We ran DFT-r2SCAN on YMn2GeSi in I4mm and found that its net magnetization is 0.00 μB per atom.
When cubic distrontium silicide is calculated with DFT-r2SCAN, the net magnetization is 0.00 μB per atom.
We ran r²SCAN+rVV10 on La2O4Sn in P21/c and found that its net magnetization is 0.00 μB per atom.
When Bi2O3 in P64 is calculated with DFT-r2SCAN, the net magnetization is 0.00 μB per atom.
When Co3MoN4 in P-43m is calculated with DFT-PBEsol, the net magnetization is 0.00 μB per atom.
When Fe17O32Rb13 in C2 is calculated with r²SCAN+U, the net magnetization is 0.08 μB per atom.
When Nb2O5Ru in Imm2 is calculated with DFT-r2SCAN, the net magnetization is 0.00 μB per atom.
We ran DFT-r2SCAN on Be3P2 in Ia-3 and found that its net magnetization is 0.00 μB per atom.
We ran r²SCAN+rVV10 on Y4Zr4O5N4I6 in I-4m2 and found that its net magnetization is 0.00 μB per atom.
When Mo2N3Y in P-62m is calculated with DFT-r2SCAN, the net magnetization is 0.00 μB per atom.
We ran DFT-r2SCAN on Sr2YSnN3 in C2/m and found that its net magnetization is 0.00 μB per atom.
When AsFe3O6 in R3 is calculated with r²SCAN+U, the net magnetization is 0.00 μB per atom.